First-principles data

MgCoF4 (space group Cmmm)
functional: PET-OMat-S (machine-learned potential)
bulk modulus: 96 GPa

monoclinic CHf₂N (space group No. 12), neutral point defect V_C, relative to the pure elements, supercell of 32 atoms
functional: PET-OMAD-S (machine-learned potential)
E_f: 2.2 eV

tetragonal N₅Ta₈ (space group No. 123), point defect Sb_Ta (site 4 of 4), dopant: Sb, 6.25%
functional: DFT-PBEsol
density of electronic states g(E) within roughly 0.4 eV on either side of the Fermi level: 0.488 states/eV per atom

monoclinic HfTe₄V (space group No. 10), two-dimensional crystal, 1-layer-thick film
functional: DFT (r2SCAN)
magnetization M: 0.3 Bohr magnetons per atom

GePtS₂Se₂, point defect Sb_Se in a sheet, 1-in-12 replacement
functional: DFT-PBEsol
cell length a: 3.507 Å
unit cell dimension b: 6.178 Å
geometric thickness (center to center of the outermost atoms): 3.229 Å
average distance from the impurity site to the 3 nearest atoms: 2.654 Å
ΔA_atom/A_atom: -0.226 %

rutile VO2 (space group P42/mnm), (001) surface, 4.2 Å film
functional: SevenNet-l3i5 (machine-learned potential)
γ_surf: 1.5 J/m²

trigonal HfSe₁₀Ti₄ (space group No. 164)
functional: DFT-PBEsol
density of electronic states g(E) within roughly 0.4 eV on either side of the Fermi level: 0.311 states/eV per atom

trigonal Gd₂O₂Se (space group No. 164), (101̄1) facet, 6.0 Å thick layer
functional: DFT-PBEsol
γ_surf: 1.5 J/m²